{"compound": "Cu(100) bearing 0.5 ML of fourfold-hollow Cl in a centred (2×2) arrangement", "system": "reaction Ru(tmm)(CO)3 → C7H5O3Ru* + H* (by C-H scission, on the surface's metal atoms; Ru(tmm)(CO)3 = tricarbonyl(trimethylenemethane)ruthenium), 1.01 nm² cell", "method": "optB88-vdW//r²SCAN+rVV10", "remark": "not checked against measurements", "E(adsorbed products) − E(separated reactants) [eV]": 1.74}
{"compound": "amorphous SiO2 with 4.1 OH per nm²", "system": "reaction O-H* + GaCl3 → O-GaCl2* + HCl at a full inhibitor layer of (dimethylamino)trimethylsilane (bound by SiMe3(NMe2) + H* → SiC3H9* + C2H7N; 2.8 per nm²), less one molecule per cell,, 1.45 nm² cell, gas at 10 Pa", "method": "transition-state theory on r²SCAN+rVV10", "remark": "not checked against measurements; one patch of a glass that a learned potential made; the slab has a lower form; with estimated vibrations", "log₁₀ of the net reaction rate per surface site (s⁻¹) at 150 °C, side reactions ignored": 3.1, "log₁₀ of the net reaction rate per surface site (s⁻¹) at 250 °C, side reactions ignored": 2.5, "log₁₀ of the net reaction rate per surface site (s⁻¹) at 350 °C, side reactions ignored": 2.0}
{"compound": "bare TiN(100)", "system": "reaction [C5H8N]* + Ru(tmm)(CO)3 → [C5H8N]Ru(tmm)(CO)2* + CO (Ru(tmm)(CO)3 = tricarbonyl(trimethylenemethane)ruthenium) at a full inhibitor layer of pentanenitrile (bound by BuCN → C5H8N* + ½ H2; 2.8 per nm²), 1.78 nm² cell", "method": "rev-vdW-DF2//r²SCAN+rVV10", "remark": "not checked against measurements", "transition-state energy relative to the separated reactants [eV]": 1.17, "E(adsorbed products) − E(separated reactants) [eV]": 0.90, "reaction energy from the separated reactants to the separated products [eV]": 0.66}
{"compound": "bare W(110) surface", "system": "reaction Mo(cht)(CO)3 → Mo(cht)(CO)2* + CO* (Mo(cht)(CO)3 = tricarbonyl(cycloheptatriene)molybdenum) at a full inhibitor layer of butylphosphonic acid (bound by BuPO3H2 → PC4H10O3* + ½ H2; 5.4 per nm²), 1.48 nm² cell", "method": "rev-vdW-DF2//r²SCAN+rVV10", "remark": "not checked against measurements; a structure isn't fully relaxed; from a constrained structure, not a true saddle", "transition-state energy relative to the separated reactants [eV]": 8.42, "surface reaction barrier starting from the adsorbed state [eV]": 8.97, "shift of the transition-state energy by the inhibitor, inhibited less uninhibited surface, each at its best site [eV]": 13.64}
{"compound": "bare Pt(111)", "system": "reaction C2H3O2* + H2 → AcOH + H* at a full inhibitor layer of acetic acid (bound by AcOH → C2H3O2* + ½ H2; 7.2 per nm²), 1.67 nm² cell", "method": "RPBE//r²SCAN+rVV10", "remark": "r2SCAN+rVV10 missed its lab check on layers' densities and losses; a bond of the adsorbed molecule is much longer than in the gas", "surface reaction barrier starting from the adsorbed state [eV]": 0.06}
{"compound": "β-Si3N4(0001) with 6.0 OH and 6.0 NH per nm², carrying the product of O-H* + Ru(EtCp)(dmpd) → O-Ru(EtCp)* + Hdmpd", "system": "H2 adsorbed, 1.50 nm² cell", "method": "ωB97M-V//r²SCAN+rVV10", "remark": "not checked against measurements; includes a rearrangement of the surface; the reference surface relaxed to a lower form; the slab has a lower form", "molecular adsorption energy, E(surface + molecule) − E(surface) − E(molecule) [eV]": -0.52}
{"compound": "4H-SiC(0001), with one H on each top Si atom", "system": "reaction Mo(PhEt)2 → Mo(PhEt)* + PhEt (Mo(PhEt)2 = bis(ethylbenzene)molybdenum), 0.98 nm² cell", "method": "rev-vdW-DF2//r²SCAN+rVV10", "remark": "not checked against measurements; a structure isn't fully relaxed; on the hexagonally stacked one of this polytype's two terraces", "reaction energy from the separated reactants to the separated products [eV]": 0.47}
{"compound": "bare Co(0001)", "system": "reaction C2H3O2* + H2 → AcOH + H* at a full inhibitor layer of acetic acid (bound by AcOH → C2H3O2* + ½ H2; 6.8 per nm²), 1.47 nm² cell", "method": "rev-vdW-DF2//r²SCAN+rVV10", "remark": "r2SCAN+rVV10 missed its lab check on layers' densities and losses", "transition-state energy relative to the separated reactants [eV]": 0.30, "largest barrier from any local minimum along the path [eV]": 0.33, "E(adsorbed products) − E(separated reactants) [eV]": -0.17}
{"compound": "amorphous Ta2O5 with 4.7 OH per nm², carrying the product of Ru(chd)(CO)3 → Ru(chd)(CO)2* + CO", "system": "reaction Ru(chd)(CO)2* + H2 → Ru(chd)(CO)(H2)* + CO, 1.27 nm² cell, gas at 10 Pa", "method": "transition-state theory on r²SCAN+rVV10", "remark": "not checked against measurements; one patch of a glass that a learned potential made; the ligand could probably leave far faster unaided; the precursor's own reaction is doubtful; the slab has a lower form; with estimated vibrations", "log10(A / s⁻¹) for the reaction from the adsorbed state at 250 °C": 11.5, "decadic logarithm of the rate coefficient in s⁻¹ for reaction out of the adsorbed state at 250 °C": -5.6}
{"compound": "disordered RuO2 layer on Ru(0001), with 3.8 OH per nm² (a model of ruthenium's native oxide), carrying the product of O-H* + MoOCl4 → O-MoOCl3* + HCl", "system": "reaction MoOCl3* + H2 → MoHOCl2* + HCl, 1.57 nm² cell, gas at 10 Pa", "method": "transition-state theory on r²SCAN+rVV10", "remark": "not checked against measurements; one patch of a glass that a learned potential made", "log₁₀ of the net reaction rate per surface site (s⁻¹) at 150 °C, side reactions ignored": -8.6, "log₁₀ of the net reaction rate per surface site (s⁻¹) at 250 °C, side reactions ignored": -6.6, "log₁₀ of the net reaction rate per surface site (s⁻¹) at 350 °C, side reactions ignored": -5.2, "log₁₀ of the net reaction rate per surface site (s⁻¹) at 450 °C, side reactions ignored": -4.1}
{"compound": "aminated monoclinic HfO2(001) with 3.8 × 10¹⁴ cm⁻² bridging NH2 and 3.8 × 10¹⁴ cm⁻² bridging OH", "system": "reaction [C6H6N]* + MoO2Cl2 → Cl* + [C6H6N]MoO2Cl at a full inhibitor layer of aniline (bound by aniline + NH2* → C6H6N* + NH3; 3.8 per nm²), less one molecule per cell,, 1.06 nm² cell", "method": "rev-vdW-DF2//r²SCAN+rVV10", "remark": "not checked against measurements; in the adsorbed product the ligand only bridges to the surface; the slab has a lower form", "E(adsorbed products) − E(separated reactants) [eV]": -0.90}
{"compound": "OH/H-terminated Si0.5Ge0.5(100) (Si-OH and Ge-H on every dimer, alternating from side to side along the row)", "system": "reaction O-H* + MoO2Cl2 → O-MoO2Cl* + HCl, 1.22 nm² cell, gas at 10 Pa", "method": "transition-state theory on r²SCAN+rVV10", "remark": "this method missed its lab check on sticking probabilities; a lower, reacted state exists; one random arrangement of the alloy", "log₁₀ of the net reaction rate per surface site (s⁻¹) at 150 °C, side reactions ignored": 2.6, "log₁₀ of the net reaction rate per surface site (s⁻¹) at 250 °C, side reactions ignored": 1.9, "log₁₀ of the net reaction rate per surface site (s⁻¹) at 350 °C, side reactions ignored": 1.5, "log₁₀ of the net reaction rate per surface site (s⁻¹) at 450 °C, side reactions ignored": 1.2}
{"compound": "amorphous InGaZnO4 with 6.9 OH per nm²", "system": "reaction O-H* + MoOCl4 → O-MoOCl3* + HCl, 1.16 nm² cell", "method": "optB88-vdW//r²SCAN+rVV10", "remark": "not checked against measurements; one patch of a glass that a learned potential made; other bonds change too; the slab has a lower form", "reaction energy from the separated reactants to the separated products [eV]": -1.39}
{"compound": "Si(100)-(2×1), with one H on each dimer atom, carrying the product of Ru(chd)(CO)3 → Ru(chd)(CO)2* + CO", "system": "reaction RuH(chd)(CO)2* + H2 → RuH(chd)(CO)(H2)* + CO, 1.18 nm² cell, gas at 10 Pa", "method": "transition-state theory on ωB97M-V//r²SCAN+rVV10", "remark": "not checked against measurements; an unconfirmed saddle; other bonds change too; the saddle may be that of another motion; with estimated vibrations", "log₁₀ of the net reaction rate per surface site (s⁻¹) at 150 °C, side reactions ignored": -15.7, "log₁₀ of the net reaction rate per surface site (s⁻¹) at 250 °C, side reactions ignored": -12.2, "log₁₀ of the net reaction rate per surface site (s⁻¹) at 350 °C, side reactions ignored": -9.9, "log₁₀ of the net reaction rate per surface site (s⁻¹) at 450 °C, side reactions ignored": -8.2}
{"compound": "bare Ru(0001) surface", "system": "reaction C6H17N2Si* → CH2* + C5H15N2Si* at a full inhibitor layer of bis(dimethylamino)dimethylsilane (bound by SiMe2(NMe2)2 → SiC6H17N2* + ½ H2; 1.9 per nm²), 1.57 nm² cell", "method": "r²SCAN+rVV10", "remark": "this method missed its lab check on layers' densities and losses; the products may lie far above their lowest places", "reaction energy with products adsorbed [eV]": -0.36}
{"compound": "bare C54-TiSi2(001)", "system": "reaction Hf(MeCp)2Me(OMe) → C14H19HfO* + H* (by C-H scission; Hf(MeCp)2Me(OMe) = methoxo(methyl)bis(methylcyclopentadienyl)hafnium), 1.57 nm² cell", "method": "rev-vdW-DF2//r²SCAN+rVV10", "remark": "r2SCAN+rVV10 missed its lab check on barriers; a lower, reacted state exists; the saddle may be that of another motion; the slab has a lower form", "surface reaction barrier starting from the adsorbed state [eV]": 0.23}
{"compound": "amorphous WO3 with 4.1 OH per nm² (a model of tungsten's native oxide)", "system": "reaction O-H* + Mo(PhEt)2 → O-Mo(PhEt)(PhEt·H)* (Mo(PhEt)2 = bis(ethylbenzene)molybdenum), 1.46 nm² cell", "method": "r²SCAN+rVV10", "remark": "this method missed its lab check on barriers; a lower path may exist; a spin crossing wasn't calculated; an electron probably moves on adsorption; one patch of a glass that a learned potential made; the adsorbed molecule is an ion; the path was followed in a higher electronic state", "surface reaction barrier starting from the adsorbed state [eV]": 1.13}
{"compound": "amorphous TiO2 with 4.1 OH per nm², carrying the product of O-H* + Ru(chd)(CO)3 → O-Ru(CO)3(chd·H)*", "system": "reaction Ru(CO)3(chd·H)* + H2 → RuH(CO)3* + chd·H2, 1.46 nm² cell", "method": "HSE06-D3(BJ)//r²SCAN+rVV10", "remark": "not checked against measurements; one patch of a glass that a learned potential made", "surface reaction barrier starting from the adsorbed state [eV]": 0.96, "transition-state energy relative to the separated reactants [eV]": 0.82, "E(adsorbed products) − E(separated reactants) [eV]": 0.04, "reaction energy from the separated reactants to the separated products [eV]": 0.86, "ΔE, separated reactants → separated products, annealed surface [eV]": 0.28, "desorption energy E_des of the gas-phase product [eV]": 0.82}
{"compound": "bare Mo(110) surface", "system": "reaction MoF6 → MoF4* + F* + F* at a full inhibitor layer of acetic acid (bound by AcOH → C2H3O* + O* + ½ H2; 3.9 per nm²), 1.54 nm² cell", "method": "optB88-vdW//r²SCAN+rVV10", "remark": "not checked against measurements", "E(adsorbed products) − E(separated reactants) [eV]": -1.73}
{"compound": "bare CoSi2(111) with the surface stacking sequence Si/Co/Si", "system": "reaction Ru(tmm)(CO)3 → Ru(tmm)(CO)2* + CO* (Ru(tmm)(CO)3 = tricarbonyl(trimethylenemethane)ruthenium) at a full inhibitor layer of (dimethylamino)trimethylsilane (bound by SiMe3(NMe2) → SiC5H14N* + H*; 2.7 per nm²), 1.10 nm² cell, gas at 10 Pa", "method": "transition-state theory on r²SCAN+rVV10", "remark": "not checked against measurements; a higher saddle may lie on the way; a spectator ligand has slipped on or left its metal; from a constrained structure, not a true saddle; the top may be a constrained point on the way into the layer; with estimated vibrations", "Ea(from adsorbed state, 250 °C) in the Arrhenius rate law [eV]": 1.81, "log10(A / s⁻¹) for the reaction from the adsorbed state at 250 °C": 10.7, "decadic logarithm of the rate coefficient in s⁻¹ for reaction out of the adsorbed state at 250 °C": -6.8, "lg(k_rev/s⁻¹), T = 250 °C": 12.3, "base-10 logarithm of the per-site forward rate in s⁻¹ at 250 °C, assuming no reverse reaction": -16.5}
{"compound": "bare TaN(100), cubic phase, distorted", "system": "reaction butanal → C4H7O* + H* (by C-H scission, on the surface's metal atoms), 1.54 nm² cell", "method": "RPBE//r²SCAN+rVV10", "remark": "not checked against measurements; a structure isn't fully relaxed; its electronic state is in doubt; the ideal slab's distortion is peculiar to this cell", "E(adsorbed products) − E(separated reactants) [eV]": -0.96}
{"compound": "bare Ir(111)", "system": "reaction HfCp(NMe2)3 → Hf(NMe2)3* + C5H5* (HfCp(NMe2)3 = (cyclopentadienyl)tris(dimethylamido)hafnium), 1.02 nm² cell", "method": "optB88-vdW//r²SCAN+rVV10", "remark": "r2SCAN+rVV10 missed its lab check on barriers; crowded by its periodic images", "transition-state energy relative to the separated reactants [eV]": -1.46}